Simulation summary

Bi3PTe6 (R3m) was studied in DFT (LDA) (remark: doubtful: it includes the strain energy of another functional's geometry), where its ΔEf equals -0.10 eV atom⁻¹. BaYSe2H (P4/mmm) was studied in GLLB-SC (remark: doubtful), where its effective mass of electrons equals 0.49 m_e.